We ran r²SCAN on RhCu$_{3}$ (I4/mmm, no. 139) and found that its volume is 12.2 Å³ per atom.

When RhNi$_{7}$ (Fm$\bar{3}$m, no. 225) is calculated with r²SCAN, the volume is 11.1 Å³ per atom.